Simulation summary

Compound & System & Method & Remark & Result \\
\hline
bare NiO(100) & reaction Ni* + Hacac(g) → Ni(acac)* + H* (on O) at a top Ni atom (originally bonded to 5 O), 1.38 nm² cell & RPBE//r²SCAN+rVV10 & not checked against measurements & ligand uptake energy (negative = exothermic) 0.30 eV \\
second reaction intermediate (IM2) in the aqueous-phase In–O scission of the In$_{2}$O$_{3}$ model cluster In(OH)$_{2}$(H$_{2}$O)-OIn(OH)$_{2}$(H$_{2}$O) by H$_{3}$PO$_{4}$ & 3 further explicit waters, etchant at 1 mol/L, a path on which the metal first binds the new group; at this point: with the bond whole and a new group other than water on the metal & ωB97M-V/SMD//B3LYP-D4 & - & In-O Wiberg bond order (bond to the leaving group) 0.35; IAO partial charge of the central In 1.59 e; IAO atomic charge on the departing O atom -0.89 e \\